Simulation summary

Compound & Symmetry & Functional & Result \\
\hline
SrThBr$_{6}$ & Pmma & r2SCAN, of the electrons alone & Δn 0.140; real part of the refractive index 2.038 \\
NaAlF$_{4}$ & Cmcm & r2SCAN, of the electrons alone, at long wavelengths & Δn 0.005; real part of the refractive index 1.353 \\
ZnIBr2Cl & C2/c & r2SCAN, of the electrons alone, at long wavelengths & Δn 0.681; real part of the refractive index 1.982 \\
TlBiS$_{2}$ & R-3m & r2SCAN, of the electrons alone & Δn 0.080; real part of the refractive index 3.605 \\
K$_{2}$Na(BF$_{4}$)$_{3}$ & P2$_{1}$3 & r2SCAN, of the electrons alone, at long wavelengths & Δn 0.000; real part of the refractive index 1.288 \\
TlAs$_{4}$O$_{6}$(N$_{3}$) & P6/mmm & r2SCAN, of the electrons alone, at long wavelengths & Δn 0.053; real part of the refractive index 1.926 \\
RbPb$_{2}$F$_{5}$ & Immm & HSE06, of the electrons alone, at long wavelengths & Δn 0.047; real part of the refractive index 1.649 \\
K2PdAs2 & Cmcm & r2SCAN, of the electrons alone, at long wavelengths & Δn 0.633 \\